Within SevenNet-0+D3(BJ) (machine-learned potential), a neutral Cl vacancy in Sr2NCl (R-3m) (under +1% of biaxial strain in the (0001) plane, 28-atom cell, from the pure elements) is found to have a formation energy of 4.7 eV. Within vdW-DF-cx, CNNbTi (P3m1, No. 156) (remark: doubtful: it includes the strain energy of another functional's geometry) is found to have a formation energy of -1.0 eV per atom. Within PET-MAD-S 1.6 (machine-learned potential), Ge$_{4}$Pb$_{3}$Si$_{4}$Sn (P1, No. 1) is found to have a formation energy of 0.2 eV per atom. HfRhSi (P-62m, No. 189) was studied in PBEsol, where its volume equals 15 Å³ per atom. Within AM05, Ta3TiZn2Si2 (Fmm2) (remark: doubtful: the cell and its end members may not have kept one structure) is found to have an energy of mixing from Ti2ZnSi and Ta2ZnSi in the Pmmm structure of -16.42 meV/atom. Within r2SCAN, C$_{8}$Si$_{7}$Sn (Pm, No. 6) is found to have a lattice constant a of 5.442 Å, a lattice constant b of 3.134 Å and a lattice constant c of 10.30 Å. Within SevenNet-l3i5 (machine-learned potential), CrFeV$_{2}$ (P4/mmm, No. 123) is found to have an elastic constant C44 of 49.85 GPa, a Poisson's ratio (Hill average) of 0.316, a longitudinal speed of sound in a polycrystal of 5.480 km/s, a transverse speed of sound in a polycrystal of 2.843 km/s and an elastic Debye temperature of 408.8 K. MgCd3O4 (Pm-3m) was studied in PBE+D3(BJ), where its volume equals 13 Å³ per atom. Within PBEsol, an Al-for-Si substitution in β-silicon nitride (8.33% Al) is found to have a lattice constant a of 7.671 Å, a lattice constant c of 2.924 Å, a mean distance from the doped site to its 4 nearest neighbours of 1.833 Å and a change in volume per atom of 1.610 %. Pt3ZnSO5 (Pm) was studied in SevenNet-0 (machine-learned potential), where its formation energy equals -0.5 eV per atom. Within LDA, an atomically thin sheet of Ge$_{2}$HSi$_{2}$ (with Cl for the outermost H) is found to have an ionization potential of 6.0 eV. The (110) surface of InBi (F-43m) (14.2 Å film) was studied in PBEsol, where its mean distance to the nearest neighbour equals 2.893 Å, its distance between the film's outermost nuclei equals 12.52 Å and its shortest distance between two atoms equals 2.882 Å. In$_{2}$PSb (R-3m, No. 166) was studied in PET-OMAD-S (machine-learned potential) (remark: without LO-TO splitting), where its highest zone-center phonon frequency equals 180 cm⁻¹. Within PBEsol, a (001)-oriented film of HZO (about 7 Å thick ({100} on the underlying tetragonal axes), with S for the outermost O) is found to have a mean distance to the nearest neighbour of 2.171 Å, a height between the outermost atoms of 7.377 Å and a distance from a replaced site to the nearest atom of the rest of the film of 2.525 Å. A Cr-for-Pt substitution in PtS$_{5}$SeSn$_{2}$ (P3m1, No. 156) (1 in 4) was studied in rev-vdW-DF2 (remark: doubtful: the moment doesn't fit the electron count, so bands are partly filled on this k-mesh), where its net spin moment of the cell equals 2.126 μB and its largest spin moment on one atom equals 2.685 μB. Within vdW-DF-cx, Hf2ZrS4Se2 (C2/m) is found to have a hole mass (harmonic mean over directions) of 0.417 m_e.